Simulation summary

When ScBiAl$_{2}$O$_{6}$ in R3 (under uniaxial strain of +1.6% in the [0001] direction, other dimensions fixed) is calculated with mBJ, the hole mass (harmonic mean over directions) is 1.964 m_e.

When Ge$_{5}$C$_{3}$ in P3m1 is calculated with GFN1-xTB (tight binding), the bulk modulus is 56 GPa.

When HfSnO$_{4}$ in P2$_{1}$/c (+3% uniaxial strain parallel to [001]) is calculated with DFT (PBEsol), the longest distance from Hf to its first shell of neighbours is 2.085 Å and the mean transverse strain is -1.064 %.

When ordered Hf$_{0.5}$Ti$_{0.5}$NbCN in P3m1 is calculated with AM05, the density of states within about 0.2 eV of the Fermi level is 0.229 states/eV per atom.